Simulation summary

[r²SCAN] H_i point defect near the interface of a-ZrO2 on a-Al2O3, host a-Al2O3, depth from interface 1: 2.7 Å, bonded neighbors: 1 O at q = +1, 1 Al at q = -1 (remark: one site in one model; a metastable level in HSE06; the same calculation in HSE06 missed its lab check): trap energy ET − EV for the 0/-1 transition, with respect to the a-ZrO2 valence band = 1.83 eV
[r²SCAN] V_O defect in the interface region of a-ZrO2 on a-SiO2, z = 2.7 Å into a-ZrO2 (z = 0 at interface 1), bonding neighbors: 3 Zr (remark: one site in one model; the glass itself may hold the carrier; includes a wider rearrangement of the stack; not converged with the cell's size; the same calculation in HSE06 missed its lab check): trap energy ET − EV for the +1/0 transition, with respect to the a-ZrO2 valence band = 3.89 eV